With r2SCAN+rVV10, we obtain for monolayer H-terminated Ge(111) (one H per top Ge atom) after uptake of a further 6.4 H atoms per nm² (1.25 nm² cell) (remark: a rebuilt layer, which a real surface needn't reach; from a provisional projection) an ICOHP(H-Ge), mean for added H bonded to 1 Ge of -6.00 eV and a mean H-Ge bond order (ICOBI) for added H bonded to 1 Ge of 0.95.